Calculated properties

Within DD-PBE0 on r2SCAN geometries, an extra Al atom in borosilicate glass with four B to 15 Si (charge 0, mean over cells' lowest sites) (remark: not checked against measurements; the glass is a bond-switching model) is found to have a solution energy relative to a free aluminum atom of -1.09 eV.
Within rev-vdW-DF2//r2SCAN+rVV10, the reaction 1/2 H2(g) → H(surface) on initially bare Ni(111), after adsorbing 4.8 H per nm² (0.62 nm² cell) (remark: r2SCAN+rVV10 missed its lab check; its electronic state is in doubt) is found to have a mean reaction energy between zero coverage and this coverage of -0.54 eV and a mean energy of reaction for raising the coverage from 1.6 per nm² to this value of -0.54 eV.
An O atom (bonded to 3 In; to 3 In and 1 Zn without the defect; 3.44 Å from the defect) at interstitial H (charge -1; as a hydroxyl; nearest metals Zn at 2.4 Å, Zn at 2.4 Å, Zn at 2.5 Å, In at 2.8 Å and In at 2.9 Å) in amorphous 3:1:2 indium-gallium-zinc oxide was studied in HSE06 on r2SCAN geometries (remark: such values missed their lab check; a learned potential made the glass; metals trap two of the electrons, and in HSE06 such forms are almost never as stable as charge +1; the sign means little, as η is near 1), where its ¹⁷O quadrupole coupling constant (C_Q) equals 4.29 MHz.
gaseous TaHCl2 (name: dichlorohydridotantalum) was studied in r2SCAN-D4//ωB97X-D3(BJ) (remark: not checked against measurements; a ground state's spin is unsure), where its electron affinity E(optimized neutral) − E(optimized anion) equals 1.10 eV and its VDE of the anion equals 1.51 eV.
gaseous CH3OH was studied in PBE0-D3(BJ), where its molecular dipole moment equals 1.62 D, its E(HOMO) equals -7.97 eV, its calculated HOMO-LUMO gap (E<sub>LUMO</sub> − E<sub>HOMO</sub>) equals 7.77 eV, its zero-point energy equals 135.2 kJ/mol and its standard absolute entropy, 298 K equals 238 J/(mol K).
A Zn atom (bonded to 4 O; 3.56 Å from the defect) at interstitial H (charge -1; as H on metal; nearest metals Ga at 1.7 Å, In at 2.0 Å, In at 2.4 Å, In at 3.2 Å and Ga at 3.4 Å) in amorphous InGaZnO4 of low density (4.75 g/cm³) was studied in DFT-r2SCAN (remark: not checked against measurements; a learned potential made the glass; usually not the lowest form at this charge; without the cell's charged background, about 0.2 eV higher per unit of positive charge; with the core hole its sign may differ), where its initial-state Zn 1s core-level binding energy shift relative to the Zn average in the defect-free film equals -0.24 eV and its Zn 1s BE shift (initial state only, same atom, defective minus pristine) equals -0.04 eV.
Within DFT-r2SCAN, a Ga-site vacancy (V<sub>Ga</sub>) in α-gallium mononitride (spin-polarized, total moment 2 μB at charge state -1 and 1 μB at charge state -2) (remark: such values missed their lab check) is found to have an E(q = -1, R<sub>eq</sub> of q = -2) − E(q = -1, R<sub>eq</sub> of q = -1) of 0.33 eV, a S<sub>HR</sub> in charge state -1, from the geometry of charge state -2 of 7.2, an effective vibrational energy ħΩ of the charge -1 state along the -1/-2 configuration coordinate of 33 meV, an E(q = -2, R<sub>eq</sub> of q = -1) − E(q = -2, R<sub>eq</sub> of q = -2) of 0.34 eV, a S<sub>HR</sub> in charge state -2, from the geometry of charge state -1 of 6.9 and an effective vibrational energy ħΩ of the charge -2 state along the -1/-2 configuration coordinate of 36 meV.
An N atom (in a molecule with no bond to the surface; bonded to 2 C and Si; accepting an H bond from O) of intact adsorbed SiMe3(NMe2) on α-cristobalite SiO2(101) with 4.9 single silanols per nm² (coverage 0.61 per nm²) was studied in PBEsol ΔSCF on r2SCAN+rVV10 geometries (remark: not checked against measurements), where its E<sub>B</sub>(N 1s) − E<sub>B</sub>(N 1s of N bonded to 2 C and one Si in SiMe3(NMe2) gas) equals 0.61 eV.
The reaction La-O + NH3 → La-NH2 + H-O of one molecule with one La-O bond in LaAlO<sub>3</sub> (amorphous) (at one 2.33 Å bond picked as typical, with the attacked La bonded to 7 O, and the leaving O to 1 Al and 2 La at angles of 98° and 131° to the bond, at the transition state) was studied in r2SCAN+rVV10 (remark: a learned potential made the glass; other bonds change too), where its imag. freq. (rest of host fixed) equals 325 1/cm, its La···O separation of the attacked centre and the leaving atom equals 2.65 Å, its La–N_mol distance at the attacked La equals 2.66 Å, its interatomic distance between the reacting molecule's N and the migrating H equals 1.30 Å and its distance of the transferred hydrogen atom from the leaving oxygen atom equals 1.16 Å.
Within DFT-HSE06, O at the C position (O<sub>C</sub>) in 3C-carborundum (space group F-43m) (in the q = +2 charge state) is found to have a direction-independent on-site spring constant k of oxygen of 9.0 eV/Å².
Within r2SCAN+rVV10, Cd adatom on free-standing single-layer hexagonal BN with a four-atom vacancy (one N plus its three nearest neighbours) whose 6 rim atoms are singly H-terminated (relaxed adsorbed position, 74 atoms per periodic cell of the sheet) is found to have a HOMO level, with the atom-side vacuum level as zero of -5.92 eV and a lowest unoccupied level relative to vacuum on the atom side of -1.56 eV.
a regular Si-O bond near the interface of Al2O3 on Si(001) (0.0 Å into the Si from interface 1, the upper (001) face of Si against Al2O3, total charge 0, reaction: Si-O + H2 → Si-H + H-O) was studied in HISS (remark: one path at one site in one model; not checked against measurements), where its relative energy of the initial state (zero: separated neutral site and H<sub>2</sub> gas molecule) equals 0.16 eV, its apparent reaction barrier measured from the isolated neutral site and gaseous H<sub>2</sub> equals 2.69 eV and its E<sub>FS</sub> relative to neutral site + H<sub>2</sub>(g) equals 1.97 eV.
A vacancy of O in Si2N2O (space group Cmc21) (charge -1, spin 1/2, about C1 symmetry, nucleus: Si with 3 N at 1.79 to 1.83 Å and 1 Si at 2.38 Å, 2.38 Å from the atom with the most spin) was studied in PBEsol on HSE06 geometries, where its ∫(ρ↑ − ρ↓) dV over the atom's Voronoi cell equals 0.248 electrons.
Within optB88-vdW//rev-vdW-DF2, CCHCHCC on Ru(0001) (remark: the same calculation in rev-vdW-DF2 missed its lab check) is found to have a ΔE<sub>form</sub> (ref. CH<sub>4</sub>(g) and H<sub>2</sub>(g)) of 5.27 eV.
a 4-layer MoS<sub>2</sub> slab with stacking order AbA-BcB-AbA-BaB (bottom-up stacking notation, uppercase anions) was studied in DFT (LDA) (remark: not checked against measurements), where its difference in mean electrostatic potential at the atomic sites (layer 2 minus layer 1, counted from the bottom) equals -66.1 mV, its difference in mean electrostatic potential at the atomic sites (layer 3 minus layer 2, counted from the bottom) equals 78.2 mV and its difference in mean electrostatic potential at the atomic sites (layer 4 minus layer 3, counted from the bottom) equals -13.6 mV.
A C atom (bonded to H, O and C, and to O of the surface) of intact adsorbed MeCHO on (-111)-oriented monoclinic HfO<sub>2</sub> after surface hydroxylation (2.3 × 10¹⁴ terminal and 2.3 × 10¹⁴ bridging OH groups/cm²) (θ = 0.76 nm⁻²) was studied in PBEsol ΔSCF on r2SCAN+rVV10 geometries (remark: not checked against measurements; a bond of the surface opens), where its core-level C 1s binding-energy shift (relative to C bonded to H, O and C in gaseous MeCHO) equals -1.65 eV.